We ran RPBE on NiAs-type molybdenum mononitride (remark: doubtful: the k-mesh, or the interpolation on it, may be too coarse) and found that its N(E) within ~0.2 eV of E_F is 0.476 states/eV per atom and its ⟨v_F⟩ is 6.842 10⁵ m/s.

We ran DFT-PBEsol on zirconium nitride (ZrN) (Fm-3m) (cell parameters taken from TiN) and found that its N(E) within ~0.2 eV of E_F is 0.256 states/eV per atom and its ⟨v_F⟩ is 12.31 10⁵ m/s.

We ran DFT (LDA) on MoReS4 (Cm) and found that its N(E) within ~0.2 eV of E_F is 0.437 states/eV per atom.

We ran PBE+D2 on NiVN2Br2 (P-6m2) and found that its N(E) within ~0.2 eV of E_F is 0.797 states/eV per atom, its spin polarization near the Fermi level is -17.83 % and its largest atomic spin magnetic moment is 1.247 μ_B.

We ran DFT-PBE on WC-type niobium nitride (P-6m2) (-1% [0001] uniaxial strain) and found that its N(E) within ~0.2 eV of E_F is 0.122 states/eV per atom, its E(ε) − E(0) is 2.563 meV per atom and its longitudinal stress in uniaxial tension (+) or compression (−) is -7.168 GPa.

We ran DFT (r2SCAN) on B2 NiSi (Pm-3m) and found that its N(E) within ~0.2 eV of E_F is 0.258 states/eV per atom, its ⟨v_F⟩ is 6.919 10⁵ m/s and its energy relative to the P213 phase is 131.0 meV per atom.

When gallium selenide (GaSe) (P63/mmc) (NiAs-type starting geometry) is calculated with r2SCAN+D3(BJ), the N(E) within ~0.2 eV of E_F is 0.269 states/eV per atom, the ⟨v_F⟩ is 8.747 10⁵ m/s and the energy relative to the P-6m2 phase is 276.4 meV per atom.

When CoMo (Pm-3m) is calculated with optB88-vdW, the N(E) within ~0.2 eV of E_F is 1.663 states/eV per atom, the spin polarization near the Fermi level is -26.02 % and the largest atomic spin magnetic moment is 1.434 μ_B.